Relaxed structures from a DFT study of F on C's site at the Si core of the Lomer edge dislocation in SiC (F-43m)

They can include metastable forms and reference structures, such as a clean host or a free molecule. Learned potentials proposed many of the starting structures, and made any amorphous part.

The defect in the dipole's cell (C279FSi280, charge +3), relaxed in r2SCAN:
560
Lattice="15.3561 -15.482 -1.5404 15.3562 15.482 1.5401 0 0 12.3218" pbc="T T T"
Si 15.294 -13.824 0.001
C 13.909 -12.65 0
C 16.957 -12.724 -0.001
Si 15.742 -9.393 0.002
Si 18.819 -9.431 0.006
Si 12.734 -9.317 0.001
Si 9.728 -9.206 0.001
C 14.275 -8.262 0.001
C 17.312 -8.301 0.001
C 20.426 -8.34 0.003
C 8.188 -8.191 0.001
C 11.269 -8.203 0.001
Si 6.649 -5.165 0.001
Si 9.726 -5.165 0.001
Si 12.74 -5.078 0.002
Si 15.744 -4.998 0.002
Si 18.829 -4.946 0.002
Si 21.969 -4.868 0.002
Si 25.119 -4.868 0.002
C 8.188 -4.172 0.001
C 5.175 -4.059 0.002
C 11.2 -4.059 0.002
C 14.176 -3.917 0.004
C 17.225 -3.865 0.001
C 20.345 -3.789 0.001
C 26.743 -3.79 0.001
C 23.544 -3.689 0.001
Si 7.026 -1.052 -0.002
Si 9.349 -1.052 -0.002
Si 4.085 -0.75 0.02
Si 12.29 -0.75 0.02
Si 1.075 -0.609 0.005
Si 15.3 -0.609 0.005
Si 18.379 -0.522 0.001
Si 28.709 -0.522 0.001
Si 21.559 -0.362 0
Si 25.529 -0.362 0
C 15.06 -14.908 1.54
Si 14.067 -11.563 1.541
Si 17.113 -11.629 1.542
C 18.757 -10.557 1.54
C 15.662 -10.488 1.54
C 12.675 -10.371 1.54
Si 8.188 -7.184 1.541
Si 11.271 -7.187 1.541
Si 14.287 -7.197 1.542
Si 17.326 -7.19 1.543
Si 20.433 -7.188 1.546
Si 23.544 -7.185 1.546
C 6.641 -6.172 1.542
C 9.734 -6.172 1.542
C 12.778 -6.117 1.542
C 15.791 -6.085 1.542
C 18.869 -6.073 1.542
C 21.989 -6.029 1.542
Si 8.188 -3.175 1.542
Si 5.247 -3.028 1.544
Si 11.128 -3.028 1.544
Si 14.066 -2.844 1.548
Si 17.115 -2.767 1.543
Si 20.266 -2.664 1.541
Si 26.822 -2.664 1.541
Si 23.544 -2.53 1.541
C 6.767 -2.043 1.538
C 9.608 -2.043 1.538
C 15.481 -1.682 1.545
C 18.57 -1.615 1.541
C 28.517 -1.615 1.541
C 21.777 -1.479 1.541
C 25.31 -1.479 1.541
Si 6.185 1.442 1.536
Si 10.191 1.442 1.536
Si 3.015 1.59 1.546
Si 13.361 1.59 1.546
Si 16.437 1.658 1.542
Si 19.449 1.758 1.541
Si 27.639 1.758 1.541
Si 22.257 2.088 1.54
Si 24.831 2.088 1.54
C 8.187 2.427 1.46
C 4.761 2.661 1.538
C 11.614 2.661 1.538
C 14.774 2.758 1.539
C 17.823 2.831 1.54
C 20.704 3.051 1.54
C 26.384 3.052 1.54
C 23.544 3.326 1.54
Si 12.912 6.051 1.546
Si 15.989 6.088 1.542
Si 18.997 6.165 1.541
Si 22.004 6.276 1.541
C 8.188 7.127 1.545
C 11.305 7.142 1.544
C 14.419 7.18 1.541
C 17.456 7.22 1.541
C 20.462 7.279 1.541
Si 18.991 10.403 1.542
Si 12.903 10.535 1.542
Si 15.988 10.484 1.542
C 14.507 11.616 1.542
C 17.555 11.565 1.544
C 3.908 -1.783 1.557
C 12.467 -1.783 1.557
Si 6.609 5.994 1.565
Si 9.766 5.994 1.565
Si 15.303 -13.822 3.081
C 13.913 -12.651 3.081
C 16.964 -12.725 3.081
Si 15.744 -9.395 3.081
Si 18.823 -9.435 3.081
Si 12.735 -9.318 3.081
Si 9.728 -9.207 3.081
C 14.276 -8.263 3.081
C 17.314 -8.304 3.081
C 20.432 -8.349 3.081
C 8.188 -8.192 3.081
C 11.269 -8.205 3.081
Si 6.65 -5.162 3.082
Si 9.725 -5.162 3.082
Si 12.737 -5.076 3.082
Si 15.74 -4.995 3.083
Si 18.826 -4.944 3.081
Si 21.968 -4.867 3.081
Si 25.119 -4.867 3.081
C 8.188 -4.168 3.082
C 5.178 -4.058 3.083
C 11.197 -4.058 3.083
C 14.172 -3.915 3.086
C 17.221 -3.864 3.082
C 20.343 -3.788 3.081
C 26.745 -3.788 3.081
C 23.544 -3.688 3.081
Si 7.038 -1.036 3.08
Si 9.337 -1.036 3.08
Si 4.162 -0.685 3.084
Si 12.213 -0.685 3.084
Si 1.107 -0.591 3.082
Si 15.268 -0.591 3.082
Si 18.367 -0.517 3.081
Si 28.72 -0.517 3.081
Si 21.556 -0.361 3.081
Si 25.532 -0.361 3.081
C 5.899 0.386 3.074
C 10.476 0.386 3.074
C 2.792 0.511 3.081
C 13.584 0.511 3.081
C 16.672 0.574 3.081
C 19.766 0.673 3.081
C 27.321 0.674 3.081
C 22.727 1.072 3.08
C 24.361 1.072 3.08
Si 8.188 3.61 3.086
Si 4.895 3.771 3.087
Si 11.48 3.771 3.087
Si 14.618 3.853 3.083
Si 17.665 3.919 3.081
Si 20.612 4.102 3.081
Si 26.475 4.102 3.081
Si 23.544 4.289 3.081
C 6.594 4.793 3.078
C 9.781 4.793 3.078
C 12.974 4.925 3.08
C 16.07 4.994 3.081
C 19.056 5.111 3.081
C 22.014 5.273 3.081
C 25.074 5.273 3.08
Si 11.298 8.294 3.086
Si 14.405 8.291 3.083
Si 17.444 8.285 3.082
Si 20.46 8.295 3.082
C 12.862 9.409 3.083
C 15.94 9.397 3.083
C 18.953 9.365 3.082
C 9.743 9.453 3.083
Si 17.665 12.638 3.088
Si 14.617 12.715 3.083
C 16.25 13.799 3.085
C 15.06 -14.908 4.621
Si 14.067 -11.563 4.62
Si 17.113 -11.629 4.619
C 18.757 -10.557 4.621
C 15.661 -10.488 4.621
C 12.675 -10.372 4.621
Si 8.188 -7.184 4.621
Si 11.271 -7.187 4.621
Si 14.287 -7.197 4.62
Si 17.326 -7.191 4.619
Si 20.433 -7.188 4.616
Si 23.544 -7.185 4.615
C 6.642 -6.173 4.621
C 9.733 -6.173 4.621
C 12.777 -6.118 4.621
C 15.791 -6.086 4.62
C 18.869 -6.073 4.62
C 21.989 -6.029 4.619
Si 8.188 -3.169 4.621
Si 5.25 -3.018 4.621
Si 11.125 -3.018 4.621
Si 14.051 -2.829 4.621
Si 17.107 -2.762 4.621
Si 20.263 -2.662 4.62
Si 26.825 -2.663 4.62
Si 23.544 -2.529 4.62
C 6.768 -2.039 4.621
C 9.607 -2.039 4.621
C 3.926 -1.76 4.621
C 12.448 -1.76 4.621
C 15.471 -1.675 4.621
C 18.565 -1.612 4.621
C 28.523 -1.613 4.621
C 21.775 -1.478 4.621
C 25.312 -1.478 4.621
Si 6.224 1.441 4.621
Si 10.151 1.441 4.621
Si 3.034 1.597 4.621
Si 13.341 1.596 4.621
Si 16.429 1.66 4.621
Si 19.445 1.759 4.621
Si 27.642 1.759 4.621
Si 22.256 2.088 4.621
Si 24.831 2.088 4.621
C 8.188 2.414 4.621
C 4.777 2.659 4.621
C 11.598 2.659 4.621
C 14.767 2.757 4.621
C 17.819 2.831 4.621
C 20.702 3.051 4.621
C 26.385 3.051 4.621
C 23.544 3.325 4.621
Si 6.62 5.965 4.621
Si 9.756 5.965 4.621
Si 12.908 6.046 4.621
Si 15.988 6.087 4.621
Si 18.997 6.164 4.621
Si 22.003 6.275 4.621
C 8.188 7.118 4.621
C 11.3 7.133 4.621
C 14.417 7.178 4.621
C 17.456 7.218 4.621
C 20.462 7.277 4.621
Si 18.994 10.406 4.622
Si 12.906 10.537 4.622
Si 15.991 10.487 4.623
C 14.51 11.618 4.622
C 17.56 11.567 4.626
Si 15.294 -13.824 6.16
C 13.909 -12.651 6.161
C 16.957 -12.724 6.162
Si 15.742 -9.394 6.159
Si 18.819 -9.431 6.155
Si 12.734 -9.318 6.16
Si 9.728 -9.206 6.161
C 14.275 -8.263 6.161
C 17.312 -8.302 6.16
C 20.426 -8.34 6.158
C 8.188 -8.192 6.161
C 11.269 -8.204 6.161
Si 6.65 -5.163 6.16
Si 9.725 -5.162 6.16
Si 12.737 -5.076 6.159
Si 15.74 -4.995 6.158
Si 18.827 -4.945 6.159
Si 21.968 -4.868 6.159
Si 25.119 -4.868 6.159
C 8.188 -4.168 6.16
C 5.178 -4.058 6.159
C 11.197 -4.058 6.159
C 14.172 -3.915 6.156
C 17.222 -3.864 6.159
C 20.343 -3.789 6.16
C 26.744 -3.789 6.16
C 23.544 -3.688 6.16
Si 7.038 -1.037 6.162
Si 9.337 -1.036 6.162
Si 4.162 -0.685 6.157
Si 12.213 -0.685 6.157
Si 1.107 -0.591 6.16
Si 15.268 -0.591 6.159
Si 18.367 -0.518 6.161
Si 28.72 -0.518 6.16
Si 21.556 -0.361 6.161
Si 25.532 -0.362 6.161
C 5.899 0.386 6.168
C 10.476 0.386 6.168
C 2.791 0.511 6.161
C 13.584 0.511 6.161
C 16.672 0.574 6.161
C 19.767 0.673 6.161
C 27.321 0.674 6.161
C 22.727 1.071 6.161
C 24.361 1.071 6.161
Si 8.188 3.61 6.155
Si 4.895 3.771 6.155
Si 11.48 3.771 6.155
Si 14.618 3.852 6.159
Si 17.665 3.919 6.16
Si 20.612 4.102 6.161
Si 26.475 4.102 6.161
Si 23.544 4.289 6.161
C 6.594 4.793 6.164
C 9.781 4.793 6.164
C 12.974 4.925 6.161
C 16.07 4.994 6.161
C 19.056 5.11 6.161
C 22.014 5.272 6.161
C 25.074 5.272 6.161
Si 11.298 8.294 6.156
Si 14.405 8.291 6.16
Si 17.445 8.285 6.16
Si 20.461 8.295 6.161
C 12.863 9.409 6.16
C 15.94 9.396 6.161
C 18.954 9.364 6.161
C 9.743 9.453 6.159
Si 14.624 12.72 6.161
Si 17.68 12.653 6.161
C 16.26 13.807 6.161
C 15.043 -14.912 7.7
Si 14.063 -11.562 7.7
Si 17.106 -11.626 7.695
C 18.755 -10.551 7.7
C 15.659 -10.485 7.701
C 12.674 -10.37 7.701
Si 8.188 -7.184 7.701
Si 11.271 -7.187 7.7
Si 14.287 -7.196 7.7
Si 17.326 -7.19 7.7
Si 20.433 -7.186 7.698
Si 23.544 -7.18 7.696
C 6.641 -6.172 7.7
C 9.734 -6.172 7.7
C 12.778 -6.117 7.7
C 15.791 -6.085 7.699
C 18.869 -6.073 7.7
C 21.989 -6.028 7.7
Si 8.188 -3.175 7.7
Si 5.247 -3.028 7.698
Si 11.128 -3.028 7.698
Si 14.066 -2.844 7.693
Si 17.115 -2.767 7.698
Si 20.266 -2.664 7.7
Si 26.822 -2.664 7.7
Si 23.544 -2.53 7.7
C 6.767 -2.043 7.704
C 9.608 -2.043 7.704
C 3.908 -1.783 7.685
C 12.467 -1.783 7.685
C 15.481 -1.683 7.697
C 18.57 -1.615 7.7
C 28.517 -1.615 7.7
C 21.777 -1.479 7.701
C 25.31 -1.479 7.701
Si 6.185 1.442 7.706
Si 10.191 1.442 7.706
Si 3.015 1.59 7.696
Si 13.361 1.59 7.696
Si 16.437 1.658 7.7
Si 19.449 1.758 7.701
Si 27.639 1.758 7.701
Si 22.257 2.088 7.701
Si 24.831 2.088 7.701
C 4.761 2.661 7.703
C 11.614 2.661 7.704
C 14.774 2.757 7.702
C 17.823 2.831 7.701
C 20.704 3.051 7.701
C 26.384 3.051 7.701
C 23.544 3.325 7.701
Si 6.609 5.994 7.677
Si 9.766 5.993 7.677
Si 12.912 6.051 7.696
Si 15.99 6.088 7.699
Si 18.998 6.164 7.7
Si 22.004 6.275 7.701
C 8.188 7.127 7.697
C 11.305 7.142 7.698
C 14.419 7.179 7.7
C 17.457 7.219 7.701
C 20.462 7.278 7.701
Si 18.994 10.406 7.699
Si 12.905 10.536 7.699
Si 15.991 10.486 7.699
C 14.51 11.618 7.699
C 17.559 11.567 7.696
C 8.187 2.427 7.782
Si 8.188 3.8 9.092
Si 15.267 -13.832 9.241
C 16.926 -12.715 9.241
C 13.898 -12.648 9.241
Si 15.742 -9.393 9.241
Si 18.821 -9.43 9.241
Si 12.734 -9.317 9.241
Si 9.728 -9.206 9.241
C 14.275 -8.262 9.241
C 17.313 -8.302 9.241
C 20.429 -8.341 9.241
C 8.188 -8.191 9.241
C 11.269 -8.203 9.241
Si 6.649 -5.165 9.241
Si 9.726 -5.165 9.241
Si 12.74 -5.078 9.24
Si 15.744 -4.998 9.24
Si 18.828 -4.946 9.241
Si 21.969 -4.868 9.241
Si 25.118 -4.868 9.241
C 8.188 -4.172 9.241
C 5.175 -4.059 9.24
C 11.2 -4.059 9.24
C 14.176 -3.917 9.238
C 17.225 -3.866 9.24
C 20.345 -3.79 9.241
C 26.743 -3.79 9.241
C 23.544 -3.689 9.241
Si 7.026 -1.053 9.244
Si 9.349 -1.053 9.244
Si 4.085 -0.75 9.222
Si 12.29 -0.75 9.222
Si 1.075 -0.609 9.236
Si 15.301 -0.609 9.236
Si 18.379 -0.522 9.24
Si 28.709 -0.522 9.24
Si 21.559 -0.362 9.241
Si 25.529 -0.362 9.241
C 5.819 0.33 9.218
C 10.556 0.329 9.218
C 2.755 0.491 9.234
C 13.62 0.491 9.234
C 16.688 0.57 9.24
C 19.774 0.672 9.241
C 27.314 0.673 9.241
C 22.727 1.072 9.241
C 24.36 1.072 9.241
Si 4.881 3.78 9.216
Si 11.494 3.78 9.217
Si 14.626 3.855 9.235
Si 17.669 3.92 9.24
Si 20.614 4.102 9.241
Si 26.474 4.103 9.241
Si 23.544 4.29 9.241
C 6.588 4.822 9.238
C 9.788 4.822 9.238
C 12.976 4.931 9.24
C 16.073 4.997 9.241
C 19.058 5.112 9.241
C 22.015 5.273 9.241
C 25.073 5.274 9.241
Si 11.298 8.296 9.239
Si 14.405 8.291 9.24
Si 17.444 8.285 9.24
Si 20.46 8.295 9.241
C 12.862 9.409 9.24
C 15.94 9.397 9.24
C 18.953 9.365 9.24
C 9.743 9.454 9.24
Si 17.665 12.637 9.234
Si 14.617 12.715 9.239
C 16.25 13.799 9.237
C 15.043 -14.912 10.783
Si 14.063 -11.562 10.783
Si 17.106 -11.626 10.788
C 18.755 -10.551 10.783
C 15.659 -10.485 10.782
C 12.674 -10.37 10.782
Si 8.188 -7.184 10.782
Si 11.272 -7.187 10.782
Si 14.288 -7.197 10.782
Si 17.327 -7.19 10.782
Si 20.434 -7.186 10.784
Si 23.544 -7.18 10.787
C 6.641 -6.172 10.782
C 9.734 -6.172 10.782
C 12.779 -6.117 10.782
C 15.792 -6.085 10.782
C 18.87 -6.073 10.782
C 21.989 -6.028 10.783
Si 8.188 -3.182 10.782
Si 5.243 -3.033 10.782
Si 11.132 -3.033 10.782
Si 14.074 -2.851 10.782
Si 17.12 -2.77 10.782
Si 20.268 -2.665 10.782
Si 26.82 -2.665 10.782
Si 23.544 -2.53 10.782
C 6.766 -2.048 10.782
C 9.609 -2.048 10.782
C 3.9 -1.788 10.782
C 12.475 -1.788 10.782
C 15.487 -1.685 10.782
C 18.574 -1.616 10.782
C 28.514 -1.616 10.782
C 21.779 -1.479 10.782
C 25.309 -1.479 10.782
Si 5.669 1.204 10.782
Si 10.706 1.204 10.782
Si 2.901 1.542 10.782
Si 13.474 1.542 10.782
Si 16.464 1.65 10.782
Si 19.456 1.757 10.782
Si 27.632 1.757 10.782
Si 22.258 2.088 10.782
Si 24.83 2.088 10.782
C 4.72 2.701 10.782
C 11.656 2.701 10.782
C 14.806 2.766 10.782
C 17.833 2.834 10.782
F 8.188 2.96 10.78
C 20.707 3.053 10.782
C 26.381 3.053 10.782
C 23.544 3.326 10.782
Si 6.618 6.002 10.782
Si 9.758 6.002 10.782
Si 12.91 6.052 10.782
Si 15.989 6.089 10.782
Si 18.997 6.165 10.782
Si 22.004 6.276 10.782
C 8.188 7.133 10.782
C 11.302 7.141 10.782
C 14.418 7.18 10.781
C 17.456 7.22 10.781
C 20.462 7.279 10.781
Si 18.991 10.403 10.781
Si 12.903 10.536 10.781
Si 15.988 10.484 10.78
C 14.507 11.616 10.78
C 17.555 11.565 10.778
C 5.819 0.33 12.346
C 10.556 0.33 12.346
C 2.756 0.491 12.33
C 13.62 0.491 12.33
C 16.688 0.57 12.323
C 19.773 0.672 12.322
C 27.314 0.673 12.322
C 22.727 1.072 12.322
C 24.36 1.072 12.322
Si 4.881 3.78 12.347
Si 11.494 3.78 12.347
Si 14.626 3.856 12.329
Si 17.669 3.92 12.323
Si 20.614 4.103 12.322
Si 26.474 4.103 12.322
Si 23.544 4.29 12.322
C 6.588 4.822 12.326
C 9.787 4.822 12.326
C 12.976 4.931 12.323
C 16.073 4.997 12.322
C 19.058 5.112 12.322
C 22.015 5.274 12.322
C 25.073 5.274 12.322
Si 11.298 8.296 12.325
Si 14.405 8.291 12.323
Si 17.443 8.285 12.322
Si 20.459 8.295 12.322
C 12.862 9.409 12.322
C 15.939 9.397 12.322
C 18.952 9.365 12.322
C 9.743 9.454 12.323
Si 17.657 12.631 12.322
Si 14.612 12.712 12.322
C 16.245 13.797 12.322
Si 8.188 3.8 12.472
